First-principles data

In2Ga2SeS3, free-standing 2D crystal / PBEsol / ΔEf -0.55 eV atom⁻¹
Hf5Se6Te4 [P3m1] / r2SCAN+rVV10 (remark: doubtful: it includes the strain energy of another functional's geometry) / ΔEf -1.30 eV atom⁻¹
MnGeCl6 [R3] / PET-OMat-S (machine-learned potential) (remark: doubtful: it includes the strain energy of another functional's geometry) / ΔEf -1.08 eV atom⁻¹
TaNb3Bi4 [C2] / PBEsol / ΔEf 0.38 eV atom⁻¹